{"formula": "ZnCo2RhSc4", "sg": "R-3m", "xc": "PET-OMat-S (machine-learned potential)", "average volume per atom [Å3/atom]": 16.5}